Co7Ni2 in Immm by DFT (PBEsol) -> density of states within about 0.2 eV of the Fermi level 1.067 states/eV per atom, spin polarisation near the Fermi level -71.48 %, largest spin moment on one atom 1.691 μB
VCrIr6 in P4/mmm by WC -> density of states within about 0.2 eV of the Fermi level 0.745 states/eV per atom, spin polarisation near the Fermi level 37.28 %, largest spin moment on one atom 1.585 μB
hexagonal nickel nitride by DFT (PBEsol) -> density of states within about 0.2 eV of the Fermi level 0.598 states/eV per atom, shear modulus (Hill average) 83.64 GPa, Young's modulus (Hill average) 223.9 GPa, elastic constant C11 331.2 GPa, elastic constant C12 178.9 GPa, elastic constant C13 184.5 GPa
Ti3S2Se4 in P3m1 by mBEEF -> density of states within about 0.2 eV of the Fermi level 0.186 states/eV per atom
NiAgAs in F-43m by mBEEF -> density of states within about 0.2 eV of the Fermi level 0.593 states/eV per atom, mean Fermi velocity 6.222 10⁵ m/s
InNiPtMg in F-43m, at 4 GPa by r2SCAN meta-GGA -> density of states within about 0.2 eV of the Fermi level 0.487 states/eV per atom, mean Fermi velocity 6.976 10⁵ m/s
MgHgSe2 in C2/m by LDA (VWN) -> density of states within about 0.2 eV of the Fermi level 0.320 states/eV per atom
Hg2PbS3 in P-3m1 by DFT (PBEsol) -> density of states within about 0.2 eV of the Fermi level 0.135 states/eV per atom
Ga2RuZr6 in P-62m by DFT (PBEsol) -> density of states within about 0.2 eV of the Fermi level 0.990 states/eV per atom, shear modulus (Hill average) 50.85 GPa, Young's modulus (Hill average) 133.6 GPa, elastic constant C11 187.2 GPa, elastic constant C12 79.69 GPa, elastic constant C13 93.97 GPa
Co2Pt3Ni2 in I4mm, -1.2% uniaxial strain along [110] by r2SCAN meta-GGA -> density of states within about 0.2 eV of the Fermi level 0.918 states/eV per atom, spin polarisation near the Fermi level -63.68 %, largest spin moment on one atom 2.178 μB, energy relative to the unstrained cell 1.115 meV/atom, uniaxial stress, positive in tension -2.262 GPa
WNI, 2D form by PBEsol+SOC -> density of states within about 0.2 eV of the Fermi level 0.520 states/eV per atom
Sn5AgCo4 in P4/mmm by r2SCAN meta-GGA -> density of states within about 0.2 eV of the Fermi level 0.328 states/eV per atom, spin polarisation near the Fermi level -2.18 %, largest spin moment on one atom 1.011 μB
Co3NiNb2 in R-3m by WC -> density of states within about 0.2 eV of the Fermi level 1.481 states/eV per atom
Y3PSb2 in P-3m1, -0.75% equibiaxial strain in (0001) by DFT (PBEsol) -> density of states within about 0.2 eV of the Fermi level 0.197 states/eV per atom, energy relative to the unstrained cell 0.996 meV/atom, mean in-plane stress, positive in tension -0.789 GPa
Sc2PdSi2 in C2/m, +2.4% uniaxial strain along [001], other dimensions held by MS0 (remark: doubtful: the average over energy may be far from the value at the Fermi level itself, and can even change the other way) -> density of states within about 0.2 eV of the Fermi level 0.677 states/eV per atom
V3Nb2N5 in P-6m2 by DFT-LDA -> density of states within about 0.2 eV of the Fermi level 0.182 states/eV per atom